We ran VASP (PBEsol) with Borisov's relation on 0.18% Nb-doped Cu with 200 nm grains and Σ5(100) twist GBs and found that its activation energy of the metal in the covered boundary is 1.13 eV, its solute left in the grains is 0.144 at%, its segregation energy is -0.708 eV and its log10 of the lifetime in hours is 4.93.